A random alloy of Mn0.25Zn0.75Pd (space group P4/mmm) was studied in DFT-r2SCAN, where its average Mn–Mn nearest-neighbor distance equals 2.83 Å, its average manganese–zinc nearest-neighbour (NN) separation equals 2.89 Å, its average manganese–palladium nearest-neighbour (NN) separation equals 2.68 Å, its average Zn–Zn nearest-neighbor distance equals 2.90 Å and its average zinc–palladium nearest-neighbour (NN) separation equals 2.65 Å.
A random mixed crystal of CuIn$_{0.125}$B$_{0.875}$Se$_{2}$ (space group I$\bar{4}$2d) was studied in DFT-r2SCAN, where its average indium–selenium nearest-neighbour (NN) separation equals 2.53 Å and its average boron–selenium nearest-neighbour (NN) separation equals 2.10 Å.
A random alloy of YTi0.375V0.625O3 (space group Pnma) was studied in r²SCAN+U, where its average titanium–oxygen nearest-neighbour (NN) separation equals 1.98 Å and its average vanadium–oxygen nearest-neighbour (NN) separation equals 2.06 Å.
Within DFT-r2SCAN, a random alloy of Zr0.875Ce0.125O2 (space group P21/c) is found to have an average zirconium–oxygen nearest-neighbour (NN) separation of 2.17 Å and an average cerium–oxygen nearest-neighbour (NN) separation of 2.28 Å.
Within DFT-r2SCAN, a random mixed crystal of GdLaCuO$_{4}$ (space group I4/mmm) is found to have an average gadolinium–oxygen nearest-neighbour (NN) separation of 2.28 Å and an average lanthanum–oxygen nearest-neighbour (NN) separation of 2.37 Å.
Within DFT-r2SCAN, a random mixed crystal of Cu$_{2}$HgGe$_{0.467}$Sn$_{0.533}$S$_{4}$ (space group I$\bar{4}$2m) is found to have an average germanium–sulfur nearest-neighbour (NN) separation of 2.27 Å and an average tin–sulfur nearest-neighbour (NN) separation of 2.43 Å.
A random mixed crystal of (Sb$_{0.9585}$Rh$_{0.0415}$)$_{2}$Te$_{3}$ (space group R$\bar{3}$m) was studied in r²SCAN+rVV10, where its average antimony–tellurium nearest-neighbour (NN) separation equals 3.08 Å and its average rhodium–tellurium nearest-neighbour (NN) separation equals 2.72 Å.
A random mixed crystal of Ti$_{2}$Al$_{0.75}$Sn$_{0.25}$C (space group P6$_{3}$/mmc) was studied in DFT-r2SCAN, where its average titanium–aluminum nearest-neighbour (NN) separation equals 2.90 Å, its average titanium–tin nearest-neighbour (NN) separation equals 2.92 Å, its average Al–Al nearest-neighbor distance equals 3.04 Å, its average aluminum–tin nearest-neighbour (NN) separation equals 3.11 Å and its average Sn–Sn nearest-neighbor distance equals 3.20 Å.
Within DFT-r2SCAN, a random mixed crystal of Lu$_{0.75}$Sc$_{0.25}$Ag$_{4}$ (space group I4/m) is found to have an average lutetium–silver nearest-neighbour (NN) separation of 2.98 Å and an average scandium–silver nearest-neighbour (NN) separation of 2.95 Å.
Within DFT-r2SCAN, a random mixed crystal of V$_{3}$Ge$_{0.25}$Al$_{0.75}$ (space group Pm$\bar{3}$n) is found to have an average vanadium–germanium nearest-neighbour (NN) separation of 2.67 Å and an average vanadium–aluminum nearest-neighbour (NN) separation of 2.69 Å.
A random mixed crystal of LaLu$_{0.625}$Sc$_{0.375}$O$_{3}$ (space group Pnma) was studied in DFT-r2SCAN, where its average lutetium–oxygen nearest-neighbour (NN) separation equals 2.20 Å and its average scandium–oxygen nearest-neighbour (NN) separation equals 2.13 Å.
Within DFT-r2SCAN, a random mixed crystal of Al$_{0.625}$Ti$_{0.375}$N (space group P6$_{3}$mc) is found to have an average aluminum–nitrogen nearest-neighbour (NN) separation of 1.90 Å and an average titanium–nitrogen nearest-neighbour (NN) separation of 2.04 Å.
Within r²SCAN+U, a random mixed crystal of GdV$_{0.875}$Ti$_{0.125}$O$_{3}$ (space group Pnma) is found to have an average vanadium–oxygen nearest-neighbour (NN) separation of 2.03 Å and an average titanium–oxygen nearest-neighbour (NN) separation of 1.97 Å.
A random mixed crystal of B$_{0.969}$Ga$_{0.031}$N (space group F$\bar{4}$3m) was studied in DFT-r2SCAN, where its average boron–nitrogen nearest-neighbour (NN) separation equals 1.57 Å and its average gallium–nitrogen nearest-neighbour (NN) separation equals 1.80 Å.
A random mixed crystal of YTi$_{0.5}$Cr$_{0.5}$O$_{3}$ (space group Pnma) was studied in r²SCAN+U, where its average titanium–oxygen nearest-neighbour (NN) separation equals 2.04 Å and its average chromium–oxygen nearest-neighbour (NN) separation equals 2.00 Å.
A random mixed crystal of Ga$_{0.733}$Ir$_{0.267}$As (space group F$\bar{4}$3m) was studied in DFT-r2SCAN, where its average gallium–arsenic nearest-neighbour (NN) separation equals 2.46 Å and its average iridium–arsenic nearest-neighbour (NN) separation equals 2.38 Å.
A random alloy of Sn0.762Pt0.238Se2 (space group P-3m1) was studied in r²SCAN+rVV10, where its average tin–selenium nearest-neighbour (NN) separation equals 2.71 Å and its average platinum–selenium nearest-neighbour (NN) separation equals 2.52 Å.
A random mixed crystal of Hf$_{0.857}$Pt$_{0.143}$Se$_{2}$ (space group P$\bar{3}$m1) was studied in r²SCAN+rVV10, where its average hafnium–selenium nearest-neighbour (NN) separation equals 2.67 Å and its average platinum–selenium nearest-neighbour (NN) separation equals 2.56 Å.
Within DFT-r2SCAN, a random alloy of Ru0.5Re0.5 (space group P63/mmc) is found to have an average Ru–Ru nearest-neighbor distance of 2.70 Å, an average ruthenium–rhenium nearest-neighbour (NN) separation of 2.71 Å and an average Re–Re nearest-neighbor distance of 2.72 Å.
A random mixed crystal of ScNb$_{0.65}$Ta$_{0.35}$O$_{4}$ (space group P2/c) was studied in DFT-r2SCAN, where its average niobium–oxygen nearest-neighbour (NN) separation equals 2.01 Å and its average tantalum–oxygen nearest-neighbour (NN) separation equals 2.00 Å.
Within r²SCAN+rVV10, a random mixed crystal of Pd$_{0.75}$Ni$_{0.25}$Te$_{2}$ (space group P$\bar{3}$m1) is found to have an average palladium–tellurium nearest-neighbour (NN) separation of 2.71 Å and an average nickel–tellurium nearest-neighbour (NN) separation of 2.59 Å.
A random mixed crystal of Ag$_{0.375}$Cu$_{0.625}$InSe$_{2}$ (space group I$\bar{4}$2d) was studied in r²SCAN+rVV10, where its average silver–selenium nearest-neighbour (NN) separation equals 2.62 Å and its average copper–selenium nearest-neighbour (NN) separation equals 2.42 Å.
Within DFT-r2SCAN, a random mixed crystal of Cr$_{0.5}$Zr$_{0.5}$N (space group Fm$\bar{3}$m) is found to have an average chromium–nitrogen nearest-neighbour (NN) separation of 2.17 Å and an average zirconium–nitrogen nearest-neighbour (NN) separation of 2.24 Å.
A random mixed crystal of FeSi$_{0.5}$Ti$_{0.5}$ (space group Pm$\bar{3}$m) was studied in DFT-r2SCAN, where its average iron–silicon nearest-neighbour (NN) separation equals 2.43 Å and its average iron–titanium nearest-neighbour (NN) separation equals 2.47 Å.